When Ga3Al3TeSe2S3 (P31m) (+1% biaxial strain in the (0001) plane) is calculated with r2SCAN+D3(BJ), the lattice constant a is 6.513 Å, the lattice constant c is 8.022 Å, the density is 3.785 g/cm³, the mean distance to the nearest neighbour is 2.416 Å, the shortest distance from Al to its first shell of neighbours is 2.358 Å and the longest distance from Al to its first shell of neighbours is 2.469 Å.